DFT results

| Crystal | Symmetry | System | Functional | Remark | Result |
|---|---|---|---|---|---|
| Mo1 Se1 Te1 | P-6m2, hexagonal | - | PBE+D3(BJ) | without LO-TO splitting | highest zone-center phonon frequency 336 cm⁻¹ |
| ordered Sn0.25Si1.75GeC | P3m1, trigonal | - | GFN1-xTB (tight binding) | without LO-TO splitting | highest zone-center phonon frequency 693 cm⁻¹ |
| Cu5 Ni1 | P-6m2, hexagonal | - | r2SCAN | - | density of states within about 0.2 eV of the Fermi level 0.438 states/eV per atom; spin polarisation near the Fermi level -16.08 %; largest spin moment on one atom 0.308 μB |
| Mo2 Nb1 O8 V1 | Pmmm, orthorhombic | at 12 GPa | r2SCAN | doubtful | lattice constant a 2.750 Å; lattice constant b 6.721 Å; lattice constant c 6.788 Å; density 6.138 g/cm³; mean distance to the nearest neighbour 1.934 Å; shortest distance from V to its first shell of neighbours 1.920 Å |